First-principles data

compound & symmetry & system & method & remark & result & observed \\
\hline
Ni6SnAs & P4/mmm & - & HSE06 & doubtful: it includes the strain energy of another functional's geometry & heat of formation -0.2 eV/atom & - \\
Li₂O & Pnma & - & r2SCAN & - & lattice constant a 5.055 Å; lattice parameter b 3.090 Å; lattice constant c 5.813 Å; crystallographic density Dx 2.186 g/cm^3; mean NN distance 1.939 Å; minimum first-shell coordination distance d_min of O 1.938 Å & Li2O (fluorite, Fm-3m): density 2.01 g/cm³ (X-ray) \\
CaB₂TiO₆ & R3̄c & - & MACE-MPA-0 (machine-learned potential) & - & lowest zone-centre optic mode frequency (negative when imaginary) 65.58 cm⁻¹ & - \\
AuSr & R3̄m & - & vdW-DF-C09 & - & heat of formation -0.5 eV/atom & - \\
Al₂B & R3̄m & - & OFR2 & - & near-Fermi-level density of states (DOS, window half-width ≈ 0.2 eV) 0.267 states/eV per atom & - \\
ZnMg₃RbPAs₂ & Pmm2 & - & LDA & - & V/N 23 Å3/atom & - \\
AgLaSeS & P3m1 & - & HSEsol & without LO-TO splitting & top zone-centre optical mode 306 cm⁻¹ & - \\
InNaCs₂H₆ & Fm3̄m & - & LDA & - & heat of formation -0.3 eV/atom & - \\
AlPt₂Nb & P4/mmm & - & PBEsol & - & elastic-constant Debye temperature TD 326.3 K & - \\
Ni5Si & Cmmm & - & PBEsol & - & B0 237 GPa & - \\
Mo₂CrTa₃ & P4/mmm & - & LDA & - & heat of formation -0.1 eV/atom & - \\
AgGeBi & P3m1 & with the lattice vectors of AuGeBi & PBEsol & - & mean NN distance 2.748 Å; mean Ag-site bond distance (CN = 6) 2.814 Å & - \\
Ru₂YGeP & I4mm & - & PBEsol & - & ρ(300 K) 14 μΩ cm & - \\
AuCuInGaTeSe3 & P1 & - & r2SCAN & - & arithmetic mean of the Voigt and Reuss shear moduli 18.88 GPa; Hill-averaged Young's modulus 50.38 GPa; AuCuInGaTe₄–AuCuInGaSe₄ mixing energy (I4̄ endmembers as reference) 7.357 meV atom⁻¹; νH 0.335; polycrystalline longitudinal elastic wave velocity vl 3.427 km s⁻¹; transverse acoustic velocity vT in polycrystalline form 1.709 km s⁻¹ & - \\
ZnAl2SnAs4 & I-42m & - & HSE06 & - & calculated energy band gap 1.6 eV & - \\
SnPd₂La & R3̄m & - & PBEsol & - & near-Fermi-level density of states (DOS, window half-width ≈ 0.2 eV) 0.663 states/eV per atom; mean Fermi speed 5.069 10⁵ m/s; arithmetic mean of the Voigt and Reuss shear moduli 31.59 GPa; Hill-averaged Young's modulus 84.22 GPa; elastic stiffness c11 158.6 GPa; elastic stiffness c12 81.63 GPa & - \\
Sc₆As₂PSe₃ & C2/m & +1.2% strain applied along the [100] axis & HSE03 & - & V/N 20 Å3/atom & - \\
Al₂GaBP₄ & Pm & - & r2SCAN & - & lowest zone-centre optic mode frequency (negative when imaginary) 117.9 cm⁻¹ & - \\
FeB & Cmcm & biaxially strained by +1.2% in the (001) plane & r2SCAN & - & first-shell Fe bond distance (max.) 2.216 Å; perpendicular strain ε⊥ along the (001) normal -0.704 % & - \\
FeNb₅ & P4/mmm & biaxially strained by +0.8% in the (001) plane & HSE06 & - & lowest zone-centre optic mode frequency (negative when imaginary) 35.62 cm⁻¹ & - \\
CuMgTeF & P4/nmm & - & HSE06 & - & calculated minimum direct band gap 1.111 eV; arithmetic mean of the Voigt and Reuss shear moduli 8.88 GPa; Hill-averaged Young's modulus 25.55 GPa; elastic stiffness c11 115.0 GPa; elastic stiffness c12 50.07 GPa; elastic stiffness c13 45.75 GPa & - \\
AlIn₂N₂As & P3m1 & - & AM05 & - & heat of formation -0.2 eV/atom & - \\
BiTeS₂ & C2 & - & r²SCAN+D3(BJ) & doubtful & electron effective mass m* 0.36 m_e & - \\
ScSe & P-6m2 & - & PBEsol & - & calculated energy band gap 0.0 eV & - \\